gaseous [AlMe2(OiPr)]2, name: isopropoxodimethylaluminium dimer by binary-encounter-Bethe (BEB) theory on G0W0 levels//ωB97X-D3(BJ) (remark: not checked against measurements) → total electron ionization cross section at 70 eV 39.6 Å², total electron ionization cross section at 100 eV 38.4 Å², total electron ionization cross section at 200 eV 30.2 Å², total electron ionization cross section at 500 eV 17.6 Å², total electron ionization cross section at 1000 eV 10.6 Å²
gaseous Mo(NtBu)Br, name: bromo(tert-butylimido)molybdenum by binary-encounter-Bethe (BEB) theory on G0W0 levels//ωB97X-D3(BJ) (remark: not checked against measurements) → total electron ionization cross section at 70 eV 23.8 Å², total electron ionization cross section at 100 eV 22.8 Å², total electron ionization cross section at 200 eV 17.8 Å², total electron ionization cross section at 500 eV 10.3 Å², total electron ionization cross section at 1000 eV 6.22 Å²
gaseous ZnCl(NEtMe), name: chloro(ethylmethylamido)zinc by binary-encounter-Bethe (BEB) theory on G0W0 levels//ωB97X-D3(BJ) (remark: not checked against measurements) → total electron ionization cross section at 70 eV 17.3 Å², total electron ionization cross section at 100 eV 17.0 Å², total electron ionization cross section at 200 eV 13.9 Å², total electron ionization cross section at 500 eV 8.55 Å², total electron ionization cross section at 1000 eV 5.32 Å²
gaseous SiH2(OEt), name: ethoxodihydridosilicon by binary-encounter-Bethe (BEB) theory on G0W0 levels//ωB97X-D3(BJ) (remark: not checked against measurements) → total electron ionization cross section at 70 eV 11.6 Å², total electron ionization cross section at 100 eV 11.2 Å², total electron ionization cross section at 200 eV 8.84 Å², total electron ionization cross section at 500 eV 5.16 Å², total electron ionization cross section at 1000 eV 3.12 Å²
gaseous P(OH)3, name: trihydroxyphosphine by binary-encounter-Bethe (BEB) theory on G0W0 levels//ωB97X-D3(BJ) (remark: not checked against measurements) → total electron ionization cross section at 70 eV 8.87 Å², total electron ionization cross section at 100 eV 8.96 Å², total electron ionization cross section at 200 eV 7.52 Å², total electron ionization cross section at 500 eV 4.62 Å², total electron ionization cross section at 1000 eV 2.85 Å²
gaseous FeI2(CO)4, name: tetracarbonyldiiodoiron by binary-encounter-Bethe (BEB) theory on G0W0 levels//ωB97X-D3(BJ) (remark: not checked against measurements) → total electron ionization cross section at 70 eV 25.1 Å², total electron ionization cross section at 100 eV 24.8 Å², total electron ionization cross section at 200 eV 20.3 Å², total electron ionization cross section at 500 eV 12.4 Å², total electron ionization cross section at 1000 eV 7.63 Å²
gaseous YH(OEt)2, name: diethoxohydridoyttrium by binary-encounter-Bethe (BEB) theory on G0W0 levels//ωB97X-D3(BJ) (remark: not checked against measurements) → total electron ionization cross section at 70 eV 20.9 Å², total electron ionization cross section at 100 eV 20.4 Å², total electron ionization cross section at 200 eV 16.3 Å², total electron ionization cross section at 500 eV 9.65 Å², total electron ionization cross section at 1000 eV 5.86 Å²